non-crystalline In-Zn oxide of metal composition In:Zn = 5:1, In atom (bonded to 5 O; to 6 O without the defect; 3.33 Å from the defect) at interstitial H (charge -1; as a hydroxyl; nearest metals In at 2.5 Å, In at 2.5 Å, In at 2.6 Å, In at 2.9 Å and In at 2.9 Å)
functional: r²SCAN
remark: not checked against measurements; a learned potential made the glass; the structure isn't a minimum in HSE06; it may ionize in a larger cell; metals trap two of the electrons, and in HSE06 such forms are almost never as stable as charge +1; includes a lasting rearrangement of the glass; without the cell's charged background, about 0.2 eV higher per unit of positive charge; with the core hole its sign may differ
initial-state ΔBE(In 1s) vs. the In mean in the defect-free film: 0.05 eV
In 1s binding energy shift in the initial-state approximation, relative to the same atom without the defect: 0.14 eV

amorphous 2:1:1 indium-gallium-zinc oxide, In atom (bonded to 6 O; 2.29 Å from the defect) at an O vacancy (charge +2; the missing O was bonded to 1 In and 2 Ga; nearest metals Ga at 1.7 Å, Ga at 2.2 Å, In at 2.3 Å, Zn at 3.1 Å and In at 3.3 Å)
functional: r²SCAN
remark: not checked against measurements; a learned potential made the glass; includes a lasting rearrangement of the glass; without the cell's charged background, about 0.2 eV higher per unit of positive charge; with the core hole its sign may differ
initial-state ΔBE(In 1s) vs. the In mean in the defect-free film: 0.74 eV
In 1s binding energy shift in the initial-state approximation, relative to the same atom without the defect: 0.53 eV